Ta on Si's site in beta-Si3N4 (P63/m) (charge +1, no free-carrier scattering, 1e20 defects/cm³, averaged over directions) was studied in HSE06 (partly with r2SCAN force constants) + T-matrix and Boltzmann transport (remark: the same calculation in r2SCAN missed its lab check on dopants that give free carriers; the defect's scattering is probably a little low; this method makes the pure crystal's conductivity far too high), where its added thermal resistivity at 300 K equals 12 m K/kW.